Simulation summary

coherent, periodic (111) multilayer of perovskite-phase SrTiO3 and CaTiO3, 3 and 1 cation planes in turn, stress-free, space group R3, pseudocubic axes a ≤ b ≤ c, single domain at 0 K and fixed strain by PBEsol (remark: the same calculation in r2SCAN+rVV10 missed its lab check; functionals disagree over twofold along one direction; functionals disagree on how polar it is; the cell is polar, so this may be a frozen ferroelectric's response; omits the quantum motion that keeps real SrTiO3 non-polar) → mean static relative permittivity 116, out-of-plane static relative permittivity 84.6, a-axis static dielectric constant 115, static dielectric tensor component εbb 116, total (ionic + electronic) dielectric constant in the c direction 118
rhombohedral molybdenum disulfide, antimony incorporated on the molybdenum sublattice by HSE06 (remark: this method missed its lab check) → most positive thermodynamically stable charge state 0.00 e, lowest value of q among the stable charge states -1 e
CHNH2* → CNH2* + H* on Mo(321) by harmonic transition-state theory on optB88-vdW//rev-vdW-DF2 (remark: the same calculation in rev-vdW-DF2 missed its lab check on barriers) → log₁₀ of the forward rate constant kf (s⁻¹) at 200 °C 9.2, log₁₀ of the forward rate constant kf (s⁻¹) at 300 °C 9.9, log₁₀ of the forward rate constant kf (s⁻¹) at 400 °C 10.4, base-10 logarithm of the per-site reverse rate constant in s⁻¹ at 300 °C and unit coverages 3.0
nickel monosilicide (NiSi) in Pnma, vacancy-mediated magnesium diffusion, replacing silicon, paired with a vacancy on the Si sublattice, b shortest and c longest axis, rich limits from elemental solids or vacancy formation energy falling to zero, secondary compounds ignored by RPBE on r2SCAN geometries (remark: the same calculation in r2SCAN missed its lab check; an upper bound; diffusion in real samples may be far faster) → diffusion activation energy at the equilibrium vacancy concentration under Ni-rich conditions 1.93 eV, diffusion activation energy at the equilibrium vacancy concentration under Si-rich conditions 2.85 eV
gaseous ZnEt(NHMe), name: ethyl(methylamido)zinc by PBE0-D3(BJ)//ωB97X-D3(BJ) (remark: not checked against measurements) → vertical ionisation energy (VIE) 7.87 eV, adiabatic IP 7.63 eV
otherwise H-terminated Si(001)-2×1, band of the symmetric Si-H stretch of SiH3 bonded to Ge (one mode per cell) at the reacting site after the step Si2H6(g) → SiH3* + SiH3* (at the two atoms of one dimer (bare Si and bare Ge)), cell covering 2.4 square nanometres by r2SCAN+rVV10 (remark: the product may have lower forms) → harmonic vibrational frequency 2200 cm-1, anharmonic wavenumber estimated from a Morse potential 2124 cm-1, ω_harm (D in place of H) 1565 cm-1
indium phosphide (InP) in F-43m, relaxed (111)[11-2] shear, constant hydrostatic P = 8 GPa, stress and strain measured from the pressurized state by r²SCAN → true shear stress at a shear strain of 21% 2.92 GPa, true shear stress at a shear strain of 24.5% 3.07 GPa, true shear stress at a shear strain of 28% 3.14 GPa, true shear stress at a shear strain of 31.5% 3.14 GPa, true shear stress at a shear strain of 35% 3.01 GPa
B1 MgO, (111) film coherently strained to TiN, space group R-3m by LDA (remark: not checked against measurements; functionals give different space groups) → strain-induced energy change ΔE from the zero-stress state 0.4 meV per formula unit, in-plane stress (σxx + σyy)/2 (tensile positive) 1.2 GPa, externally imposed biaxial lattice strain (tension taken as positive) 0.29 %
AlN(10-10), with one NH2 on each top Al and one H on each top N, gain peak (mostly the bend of NH bonded to Al and Si) in the infrared difference spectrum (after less before, reacting groups only, field normal to the surface, 20 cm-1 line width) of the step N-H* + SiMe3(NMe2) → N-SiMe3* + HNMe2, 0.9 nm² cell by r2SCAN+rVV10 (remark: the product may have lower forms) → harmonic vibrational frequency 1185 cm-1
pair of neutral Ne and Cs atoms in vacuum, CM-frame energies, classical scattering off the repulsive wall of the lowest electronic state found by scalar-relativistic CCSD(T) (remark: not checked against measurements; the basis may hold a barely bound electron too tightly) → elastic momentum-transfer cross section Qm at 3000 eV 0.498 Å²
amorphous 2:1:1 indium-gallium-zinc oxide, Zn atom (bonded to 4 O; to 5 O without the defect; 3.20 Å from the defect) at interstitial H (charge -1; as H on metal; nearest metals Zn at 1.6 Å, Zn at 1.7 Å, In at 2.6 Å, Ga at 2.9 Å and Zn at 3.2 Å) by LAK on r2SCAN geometries (remark: such values missed their lab check; a learned potential made the glass; usually not the lowest form at this charge; includes a lasting rearrangement of the glass) → ⁶⁷Zn quadrupole coupling C_Q (eQV_zz/h) 28.4 MHz
β-MgPd3, (001) single crystal, transport along [100], fully diffuse surface scattering (p = 0) by r2SCAN + a Boltzmann size-effect model (remark: not checked against measurements; its bulk resistivity comes from a calculation that missed its lab check) → line resistivity at 295 K (5 nm CD, aspect ratio 1) 26.7 μΩ-cm, line resistivity at 295 K (10 nm CD, aspect ratio 1) 18.0 μΩ-cm, line resistivity at 295 K (20 nm CD, aspect ratio 1) 13.1 μΩ-cm
alpha-alumina in R-3c, germanium incorporated on the aluminum sublattice, charge state +1 by r²SCAN (remark: such values missed their lab check, which had only other elements) → Al 2p EB(defective) − EB(pristine) in the initial-state picture for an atom 2.7 Å from the defect centre 0.54 eV, Al 2p core-electron binding energy shift ΔCEBE referenced to defect-free bulk (initial-state model, mean of 3 atoms at a distance of 2.8 Å from the defect centre) 0.46 eV, Al 2p core-electron binding energy shift ΔCEBE referenced to defect-free bulk (initial-state model, mean of 2 atoms at a distance of 3.3 Å from the defect centre) 0.40 eV
atomic Ti adlayer on Si/Ti-terminated Ti5Si3(0001), 1.44 nm² of surface per periodic cell by RPBE//rev-vdW-DF2 (remark: not checked against measurements; lies above a mixture of thinner and denser layers in rev-vdW-DF2; its magnetic state may differ from rev-vdW-DF2's; the program warned about an electronic state) → average formation energy per adsorbed species at 12.5 per square nanometre, referred to solid titanium 0.09 eV
β-Si3N4(0001) with 6.0 OH and 6.0 NH per nm², carrying the product of Mo(CO)6 → Mo(CO)5* + CO, reaction Mo(CO)5* + H2 → Mo(CO)4(H2)* + CO, lateral cell area 1.50 nm², under 10 Pa of gas by transition-state theory on optB88-vdW//r2SCAN+rVV10 (remark: not checked against measurements; the ligand could probably leave far faster unaided; the slab has a lower form) → decadic logarithm of the rate coefficient in s⁻¹ for reaction out of the adsorbed state at 250 °C 2.9
copper (Cu) in Fm-3m, Ag_Cu-N_i pair, 108 atoms in the defect-free supercell by r²SCAN → Ag–N separation in the most stable configuration found 3.06 Å
gas-phase dissociation GaH3(PH3)⁻ (rearranged) → GaH3⁻ + PH3 by ωB97M-V//ωB97X-D3(BJ) (remark: not checked against measurements) → reaction energy for dissociation at 0 K 0.23 eV
the gas-phase dissociation Ni(MeCp)F → NiF + MeCp by PBE0-D3(BJ)//ωB97X-D3(BJ) (remark: not checked against measurements) → D_0 3.63 eV
gas-phase reaction NbI5 → NbI4 + I by a collision-limit estimate on ωB97M(2)//PBE0-D3(BJ) with Lindemann falloff (remark: not checked against measurements) → log₁₀ kub (s⁻¹), upper bound at T = 300 °C and p(N2) = 100 Pa 2.4
diplatinum silicide (Pt2Si) in I4/mmm, 0.2 at% Pt above stoichiometry by r2SCAN + transition-state theory with r2SCAN vibrations (remark: this method missed its lab check on diffusion in compounds; a lower path may exist) → activation energy for net-transport (non-tracer) diffusion of Pt in the basal plane at 300 °C 2.95 eV, log10 of the mass-transport (not tracer) diffusion coefficient of Pt in cm²/s at 100 °C in the basal plane -40.5, log10 of the mass-transport (not tracer) diffusion coefficient of Pt in cm²/s at 300 °C in the basal plane -27.1, log10 of the mass-transport (not tracer) diffusion coefficient of Pt in cm²/s at 400 °C in the basal plane -23.2, D0,⟂c(Pt), net-transport diffusion coefficient, not tracer 0.07 cm²/s, basal-plane activation volume ΔV* of the net-transport diffusion coefficient of Pt (not the tracer coefficient) 0.74 atomic volumes
CO–graphene adsorption complex (freestanding sheet), adsorbed without dissociation, 0.77/nm² by RPA@PBEsol//r2SCAN+rVV10 → adsorption energy, negative when adsorption is favourable -0.09 eV
amorphous HfO2 with 6.7 OH per nm², adsorbed product of the step O-H* + HfCl4 → O-HfCl3* + HCl, coverage 0.84 per nm² by r2SCAN on r2SCAN+rVV10 geometries (remark: one small patch, and a learned potential made the glass; the product may have lower forms) → adsorbate-induced vacuum level shift relative to the adsorbate-free surface 1.28 eV
2H-tungsten diselenide in P63/mmc, nitrogen incorporated on the selenium sublattice paired with a hydrogen interstitial, 2H polytype, at the measured lattice, charge 0, C3v symmetry, local vibrational mode: the 3rd highest of 5 by HSE06 → harmonic frequency 599 cm-1
Ru(0001) surface with a 1/4 ML p(2×2) oxygen adlayer in hcp hollow sites, Cl atom (bonded to Al, and to Ru of the surface) of intact adsorbed AlCl3, areal coverage of 0.99 per square nanometer by r2SCAN+rVV10 → interatomic distance between bonded Cl and Al atoms 2.25 Å, bond length between adsorbate Cl and surface Ru 2.49 Å, height h above the top non-H atom of the adsorbate-free slab 1.3 Å